First-principles data

hafnium tantalum selenide Hf2TaSe6, neutral selenium vacancy (next to 3 Hf) in a sheet, simulation box of 27 atoms
functional: DFT-PBEsol
remark: doubtful
near-Fermi-level density of states (DOS, window half-width ≈ 0.4 eV): 0.381 states/eV per atom

CaPtN (space group P42/mmc), neutral N vacancy, 24-atom cell
functional: DFT-HSE06
near-Fermi-level density of states (DOS, window half-width ≈ 0.4 eV): 0.200 states/eV per atom

intermetallic AuCu2 (space group No. 139)
functional: WC
remark: doubtful: it includes the strain energy of another functional's geometry
E_f: -0.01 eV/atom

intermetallic Ta3Ru4Al (space group No. 123), (1 1 0) slab, thickness t = 8.6 Å
functional: DFT-PBEsol
work function: 4.67 eV

InAlGaAs2Sb (space group No. 1)
functional: DFT-r2SCAN
electron band mass: 0.06 mₑ

vanadium carbide V4C3 (space group No. 166)
functional: DFT-HSE06
near-Fermi-level density of states (DOS, window half-width ≈ 0.2 eV): 0.345 states/eV per atom

MoCuAl10 (space group P-1), neutral Mo-on-Al antisite (next to 9 Al and 3 Mo), 36-atom cell
functional: DFT-r2SCAN
near-Fermi-level density of states (DOS, window half-width ≈ 0.4 eV): 0.481 states/eV per atom

BiSb7O12 (space group No. 1)
functional: DFT-r2SCAN
reciprocal of the direction-averaged inverse hole effective mass: 1.254 mₑ

intermetallic La2AuGa7 (space group No. 115)
functional: DFT-r2SCAN
lattice parameter a: 4.405 angstrom
cell parameter along the c axis: 10.49 angstrom

ordered Mg0.2Cd0.8O (space group No. 139)
functional: DFT-PBEsol
E_f: -1.36 eV/atom

intermetallic BaSr2Bi2 (space group No. 164)
functional: RPA@r²SCAN
remark: doubtful: it includes the strain energy of another functional's geometry
E_f: -1.09 eV/atom

intermetallic Pd7Cu4In (space group No. 2), neutral palladium-on-copper antisite defect (next to 3 Cu and 9 Pd), simulation box of 24 atoms
functional: DFT-HSE06
remark: doubtful: the average over energy may be far from the value at the Fermi level itself, and can even change the other way
near-Fermi-level density of states (DOS, window half-width ≈ 0.4 eV): 0.317 states/eV per atom